Computed values

HSE06 gives Ca on the Zr site next to interstitial H in monoclinic ZrO2 (charge 0, spin 1/2, about C1 symmetry, nucleus: Zr with 7 O at 2.05 to 2.32 Å, 2.14 Å from the atom with the most spin) (remark: this charge is never the stable one; the isotropic part lacks core polarization) an anisotropic component (A∥ − A_iso)/2 of the ⁹¹Zr hyperfine tensor of 0.47 MHz.
r2SCAN on HSE06 geometries gives F on O's site next to F on O's site in HfZrO4 in Pc (polar orthorhombic phase, Hf and Zr in alternate (001) planes, charge +1, spin 1/2, on the O site with 1 Hf and 2 Zr at a mean 2.11 Å and the O site with 2 Hf and 1 Zr at a mean 2.11 Å, about C1 symmetry, nucleus: Zr with 5 O at 2.13 to 2.22 Å and 2 F at 2.18 to 2.33 Å, with the most spin) (remark: hardly checked against measurements for such a metal; this charge is never the stable one; the orbital term is left out, and may be large; the isotropic part lacks core polarization; in a test radical the isotropic part was over 25% off the all-electron value) an anisotropic component (A∥ − A_iso)/2 of the ⁹¹Zr hyperfine tensor of -18.6 MHz.